We ran DFT-r2SCAN on UCsO3Br (space group P2_1/m, no. 11) (+3% uniaxial strain along [010]) (remark: without LO-TO splitting) and found that its highest zone-center phonon frequency is 845 cm⁻¹.
When Sn2WS6 (space group R-3, no. 148) is calculated with rVV10 (remark: without LO-TO splitting), the highest zone-center phonon frequency is 350 cm⁻¹.
We ran EAM (force field) on Co2PtAl4 (space group Imm2) (remark: doubtful: it relaxed to a cell whose proportions differ from the given one's by over 8%; without LO-TO splitting) and found that its highest zone-center phonon frequency is 306 cm⁻¹.
We ran PET-OMat-S (machine-learned potential) on Hf3ZrSi3Ge (space group Pm, no. 6) (remark: without LO-TO splitting) and found that its highest zone-center phonon frequency is 382 cm⁻¹.
We ran DFT-HSE06 on WTa2Ge2 (space group P4/mbm, no. 127) (remark: without LO-TO splitting) and found that its highest zone-center phonon frequency is 292 cm⁻¹.
When C6H3I3 (space group P2_12_12_1, no. 19) (at 6 GPa) is calculated with r2SCAN+D3(BJ) (remark: without LO-TO splitting), the highest zone-center phonon frequency is 3210 cm⁻¹.
We ran PET-OMat-S (machine-learned potential) on ZnIrCrTi (space group F-43m, no. 216) (remark: without LO-TO splitting) and found that its highest zone-center phonon frequency is 258 cm⁻¹.
We ran DFT (LDA) on PdAg2O2 (space group Immm, no. 71) (+2% biaxial strain in the (010) plane) (remark: without LO-TO splitting) and found that its highest zone-center phonon frequency is 480 cm⁻¹.
When V2Ti4W2Ta (space group C2/m, no. 12) is calculated with DFT-PBEsol (remark: without LO-TO splitting), the highest zone-center phonon frequency is 264 cm⁻¹.
When Ir5Au (space group P4/mmm) is calculated with PET-OMAD-S (machine-learned potential) (remark: without LO-TO splitting), the highest zone-center phonon frequency is 203 cm⁻¹.
We ran EAM (force field) on Co2Pt2Cu3 (space group C2/m) (remark: without LO-TO splitting) and found that its highest zone-center phonon frequency is 269 cm⁻¹.
When HfTaNb2W4 (space group C2/m) is calculated with PET-OMat-S (machine-learned potential) (remark: without LO-TO splitting), the highest zone-center phonon frequency is 238 cm⁻¹.
When PdBaO3 (space group P6_3/mmc, no. 194) is calculated with DFT-PBEsol (remark: without LO-TO splitting), the highest zone-center phonon frequency is 594 cm⁻¹.
We ran PET-OMat-S+D3(BJ) (machine-learned potential) on tetrafluorobenzene (space group P2_1/c, no. 14) (at 2 GPa) (remark: without LO-TO splitting) and found that its highest zone-center phonon frequency is 3231 cm⁻¹.
When Cu5Ag2 (space group I4/mmm, no. 139) (started as I4/mmm) is calculated with SevenNet-l3i5 (machine-learned potential) (remark: without LO-TO splitting), the highest zone-center phonon frequency is 233 cm⁻¹.
When Zn2Hg3Se2Te3 (space group Imm2, no. 44) is calculated with Stillinger-Weber (force field) (remark: without LO-TO splitting), the highest zone-center phonon frequency is 307 cm⁻¹.